formula  case  theory  remark  result
amorphous In-Ga-Zn oxide (In:Ga:Zn = 5:1:6)  O atom (bonded to 2 In and 2 Zn; 3.47 Å from the defect) at an O vacancy holding one H (charge +1; as H on metal; the missing O was bonded to 2 In and 1 Ga; nearest metals Ga at 1.8 Å, In at 2.5 Å, In at 2.5 Å, Zn at 3.2 Å and In at 3.6 Å)  r2SCAN meta-GGA  not checked against measurements; a learned potential made the glass; without the cell's charged background, about 0.2 eV higher per unit of positive charge; with the core hole its sign may differ  initial-state O 1s binding-energy shift (relative to its element's mean in the defect-free film) 0.35 eV; initial-state O 1s binding-energy shift (relative to the same atom without the defect) 0.00 eV
amorphous Ga-Zn oxide (Ga:Zn = 1:1)  O atom (bonded to 1 Ga and 3 Zn; 3.06 Å from the defect) at an O vacancy (charge +2; the missing O was bonded to 4 Zn; nearest metals Zn at 1.8 Å, Zn at 2.1 Å, Zn at 2.4 Å, Zn at 2.5 Å and Ga at 3.0 Å)  r2SCAN meta-GGA  not checked against measurements; a learned potential made the glass; without the cell's charged background, about 0.2 eV higher per unit of positive charge; with the core hole its sign may differ  initial-state O 1s binding-energy shift (relative to its element's mean in the defect-free film) 0.15 eV; initial-state O 1s binding-energy shift (relative to the same atom without the defect) 0.17 eV
amorphous In-Ga-Zn oxide (In:Ga:Zn = 10:1:1)  O atom (bonded to 3 In and 1 Zn; 2.81 Å from the defect) at an O vacancy holding two H (charge +2; as one H on metal and a hydroxyl; the missing O was bonded to 3 In and 1 Ga; nearest metals Ga at 1.8 Å, In at 2.2 Å, In at 2.5 Å, In at 2.8 Å and In at 3.6 Å)  r2SCAN meta-GGA  not checked against measurements; a learned potential made the glass; includes a lasting rearrangement of the glass; without the cell's charged background, about 0.2 eV higher per unit of positive charge; with the core hole its sign may differ  initial-state O 1s binding-energy shift (relative to its element's mean in the defect-free film) 0.73 eV; initial-state O 1s binding-energy shift (relative to the same atom without the defect) -0.05 eV
In-Ga-O in the amorphous phase (In:Ga at. ratio 1:5)  O atom (neighbours Ga at 1.85 Å (which has 4 O), Ga at 1.89 Å (4 O), Ga at 1.89 Å (4 O)), defect-free, quenched sample 4  r2SCAN meta-GGA  not checked against measurements; a learned potential made the glass  initial-state O 1s binding-energy shift (relative to its element's mean in the defect-free film) 0.28 eV
amorphous-phase Ga₂O₃  O atom (bonded to 3 Ga; 3.62 Å from the defect) at an O vacancy holding one H (charge +1; as H on metal; the missing O was bonded to 3 Ga; nearest metals Ga at 1.9 Å, Ga at 2.1 Å, Ga at 2.1 Å, Ga at 3.0 Å and Ga at 3.2 Å)  r2SCAN meta-GGA  not checked against measurements; a learned potential made the glass; without the cell's charged background, about 0.2 eV higher per unit of positive charge; with the core hole its sign may differ  initial-state O 1s binding-energy shift (relative to its element's mean in the defect-free film) 0.07 eV; initial-state O 1s binding-energy shift (relative to the same atom without the defect) -0.01 eV
amorphous In-Ga oxide (In:Ga = 1:2)  O atom (bonded to 1 In and 2 Ga; 2.52 Å from the defect) at an O vacancy with one H 2.3 Å away (charge -1; as H on metal; the missing O was bonded to 1 In and 3 Ga; the metals nearest to the vacant site are Ga at 1.6 Å, Ga at 1.7 Å, Ga at 2.3 Å, In at 2.7 Å and Ga at 3.3 Å)  r2SCAN meta-GGA  not checked against measurements; a learned potential made the glass; metals trap two of the electrons, and in HSE06 such forms are almost never as stable as charge +1; without the cell's charged background, about 0.2 eV higher per unit of positive charge; with the core hole its sign may differ  initial-state O 1s binding-energy shift (relative to its element's mean in the defect-free film) 0.18 eV; initial-state O 1s binding-energy shift (relative to the same atom without the defect) -0.24 eV
amorphous In-Ga-Zn oxide (In:Ga:Zn = 2:1:3)  O atom (bonded to 2 In and 2 Zn; 2.90 Å from the defect) at interstitial H (charge +1; as a hydroxyl; nearest metals In at 2.5 Å, Zn at 2.6 Å, In at 2.6 Å, Zn at 2.7 Å and Zn at 2.8 Å)  r2SCAN meta-GGA  not checked against measurements; a learned potential made the glass; without the cell's charged background, about 0.2 eV higher per unit of positive charge; with the core hole its sign may differ  initial-state O 1s binding-energy shift (relative to its element's mean in the defect-free film) 0.32 eV; initial-state O 1s binding-energy shift (relative to the same atom without the defect) 0.05 eV
amorphous multicomponent oxide with In, Ga and Zn cations in a mole ratio of 3:1:1  O atom (neighbours Ga at 1.89 Å (which has 4 O), Zn at 2.03 Å (4 O), In at 2.23 Å (5 O), In at 2.39 Å (6 O)), defect-free, quenched sample 5  r2SCAN meta-GGA  not checked against measurements; a learned potential made the glass  initial-state O 1s binding-energy shift (relative to its element's mean in the defect-free film) 0.20 eV
amorphous multicomponent oxide with In, Ga and Zn cations in a mole ratio of 4:1:1  O atom (bonded to 2 In and 1 Ga; 3.97 Å from the defect) at an O vacancy (charge +2; the missing O was bonded to 4 In; nearest metals In at 2.2 Å, In at 2.5 Å, In at 2.5 Å, In at 2.6 Å and In at 3.1 Å)  r2SCAN meta-GGA  not checked against measurements; a learned potential made the glass; without the cell's charged background, about 0.2 eV higher per unit of positive charge; with the core hole its sign may differ  initial-state O 1s binding-energy shift (relative to its element's mean in the defect-free film) 0.56 eV; initial-state O 1s binding-energy shift (relative to the same atom without the defect) 0.21 eV
In-Zn-O in the amorphous phase (In:Zn at. ratio 2:1)  O atom (bonded to 3 In and 1 Zn; 3.34 Å from the defect) at an O vacancy holding one H (charge -1; as H on metal; the missing O was bonded to 3 In; nearest metals In at 1.8 Å, In at 2.0 Å, In at 3.0 Å, In at 3.5 Å and Zn at 3.5 Å)  r2SCAN meta-GGA  not checked against measurements; a learned potential made the glass; it may ionize in a larger cell; metals trap two of the electrons, and in HSE06 such forms are almost never as stable as charge +1; includes a lasting rearrangement of the glass; without the cell's charged background, about 0.2 eV higher per unit of positive charge; with the core hole its sign may differ  initial-state O 1s binding-energy shift (relative to its element's mean in the defect-free film) -0.25 eV; initial-state O 1s binding-energy shift (relative to the same atom without the defect) -0.21 eV
amorphous In-Ga-Zn oxide (In:Ga:Zn = 1:4:1)  O atom (bonded to 2 Ga and 2 Zn; 2.60 Å from the defect) at interstitial H (charge -1; as H on metal; nearest metals Ga at 1.6 Å, Zn at 1.8 Å, Ga at 2.8 Å, Ga at 2.9 Å and Ga at 3.0 Å)  r2SCAN meta-GGA  not checked against measurements; a learned potential made the glass; usually not the lowest form at this charge; without the cell's charged background, about 0.2 eV higher per unit of positive charge; with the core hole its sign may differ  initial-state O 1s binding-energy shift (relative to its element's mean in the defect-free film) -0.69 eV; initial-state O 1s binding-energy shift (relative to the same atom without the defect) -0.29 eV
In-Ga-O in the amorphous phase (In:Ga at. ratio 2:1)  O atom (bonded to 3 In and 1 Ga; 3.72 Å from the defect) at interstitial H (charge +1; as a hydroxyl; nearest metals In at 2.5 Å, In at 2.7 Å, Ga at 2.7 Å, In at 2.7 Å and In at 2.9 Å)  r2SCAN meta-GGA  not checked against measurements; a learned potential made the glass; without the cell's charged background, about 0.2 eV higher per unit of positive charge; with the core hole its sign may differ  initial-state O 1s binding-energy shift (relative to its element's mean in the defect-free film) 0.42 eV; initial-state O 1s binding-energy shift (relative to the same atom without the defect) 0.10 eV
amorphous multicomponent oxide with In, Ga and Zn cations in a mole ratio of 1:2:1  O atom (bonded to 2 Ga and 1 Zn; 2.72 Å from the defect) at interstitial H (charge +1; as a hydroxyl; nearest metals Zn at 2.4 Å, Ga at 2.4 Å, In at 2.6 Å, In at 2.6 Å and In at 2.7 Å)  r2SCAN meta-GGA  not checked against measurements; a learned potential made the glass; without the cell's charged background, about 0.2 eV higher per unit of positive charge; with the core hole its sign may differ  initial-state O 1s binding-energy shift (relative to its element's mean in the defect-free film) 0.28 eV; initial-state O 1s binding-energy shift (relative to the same atom without the defect) 0.41 eV
In-Zn-O in the amorphous phase (In:Zn at. ratio 1:2)  O atom (bonded to 2 In and 2 Zn; 3.29 Å from the defect) at an O vacancy holding one H (charge +1; as H on metal; the missing O was bonded to 2 In and 2 Zn; nearest metals Zn at 1.9 Å, In at 2.1 Å, In at 2.2 Å, Zn at 2.7 Å and Zn at 3.4 Å)  r2SCAN meta-GGA  not checked against measurements; a learned potential made the glass; includes a lasting rearrangement of the glass; without the cell's charged background, about 0.2 eV higher per unit of positive charge; with the core hole its sign may differ  initial-state O 1s binding-energy shift (relative to its element's mean in the defect-free film) 0.00 eV; initial-state O 1s binding-energy shift (relative to the same atom without the defect) 0.00 eV
In-Ga-O in the amorphous phase (In:Ga at. ratio 1:1)  O atom (bonded to 1 In and 3 Ga; 3.27 Å from the defect) at an O vacancy with one H 3.4 Å away (charge -1; as H on metal; the missing O was bonded to 3 In and 1 Ga; the metals nearest to the vacant site are In at 1.5 Å, In at 2.0 Å, Ga at 2.2 Å, In at 3.3 Å and Ga at 3.6 Å)  r2SCAN meta-GGA  not checked against measurements; a learned potential made the glass; metals trap two of the electrons, and in HSE06 such forms are almost never as stable as charge +1; without the cell's charged background, about 0.2 eV higher per unit of positive charge; with the core hole its sign may differ  initial-state O 1s binding-energy shift (relative to its element's mean in the defect-free film) -0.20 eV; initial-state O 1s binding-energy shift (relative to the same atom without the defect) 0.04 eV
amorphous In-Ga-Zn oxide (In:Ga:Zn = 3:2:1)  O atom (bonded to 2 In, 1 Ga and 1 Zn; 3.49 Å from the defect) at an O vacancy with one H 2.3 Å away (charge -1; as H on metal; the missing O was bonded to 2 In and 2 Ga; the metals nearest to the vacant site are In at 1.8 Å, Ga at 2.2 Å, In at 2.4 Å, Ga at 2.4 Å and In at 2.8 Å)  r2SCAN meta-GGA  not checked against measurements; a learned potential made the glass; metals trap two of the electrons, and in HSE06 such forms are almost never as stable as charge +1; without the cell's charged background, about 0.2 eV higher per unit of positive charge; with the core hole its sign may differ  initial-state O 1s binding-energy shift (relative to its element's mean in the defect-free film) 0.08 eV; initial-state O 1s binding-energy shift (relative to the same atom without the defect) -0.31 eV